First-principles data

## Ge4HBr3·2H2O in P1
r²SCAN+rVV10 results
theoretical density: 3.62 g cm⁻³
energy above the lowest-energy combination of other phases: 66 meV per atom
cohesive energy (E_coh): 3.31 eV/atom

## tetragonal KAuF4 in I4/mcm, No. 140
r2SCAN results
theoretical density: 5.07 g cm⁻³
cohesive energy (E_coh): 3.26 eV/atom
experimental value: density 5.07 g/cm³ (KBrF4 type, powder, X-ray density)

## T′-Eu2CuO4
r2SCAN results
theoretical density: 7.95 g cm⁻³
energy above the lowest-energy combination of other phases: -19 meV per atom
cohesive energy (E_coh): 5.28 eV/atom

## β-SnWO4
r²SCAN+rVV10 results
theoretical density: 6.45 g cm⁻³
energy above the lowest-energy combination of other phases: 54 meV per atom
cohesive energy (E_coh): 5.89 eV/atom

## hexagonal LiSr2Sn3 in P6/mmm, No. 191
r²SCAN+rVV10 results
theoretical density: 4.94 g cm⁻³
cohesive energy (E_coh): 3.30 eV/atom
N(EF): 0.288 per eV per atom

## Mg2Si in P63/mmc
r2SCAN results
theoretical density: 2.29 g cm⁻³
energy above the lowest-energy combination of other phases: 203 meV per atom
cohesive energy (E_coh): 2.70 eV/atom
N(EF): 0.25 per eV per atom
experimental value: Mg2Si (Fm-3m): density 2 g/cm³ (300 K, X-ray)

## orthorhombic BeC2H6 in Ibam, No. 72
r²SCAN+D3 results
theoretical density: 1.00 g cm⁻³
energy above the lowest-energy combination of other phases: 113 meV per atom

## rhombohedral RbNa2AlH6 in R3m, No. 160
r2SCAN results
theoretical density: 2.12 g cm⁻³
energy above the lowest-energy combination of other phases: 29 meV per atom
cohesive energy (E_coh): 2.32 eV/atom

## tetragonal AgCuI2 in P4/nmm, No. 129
optB86b-vdW results
theoretical density: 6.20 g cm⁻³
energy above the lowest-energy combination of other phases: 16 meV per atom

## rhombohedral Mg2Pd5HgPb2 in R3m, No. 160
r2SCAN results
theoretical density: 11.18 g cm⁻³
cohesive energy (E_coh): 3.42 eV/atom
N(EF): 0.395 per eV per atom

## tetragonal Cs2SrPbF6 in I4/m, No. 87
r²SCAN+rVV10 results
theoretical density: 5.24 g cm⁻³
cohesive energy (E_coh): 4.42 eV/atom

## tetragonal AgHg2SbBr2 in I-42d, No. 122
r2SCAN results
theoretical density: 6.41 g cm⁻³
energy above the lowest-energy combination of other phases: 64 meV per atom
cohesive energy (E_coh): 1.79 eV/atom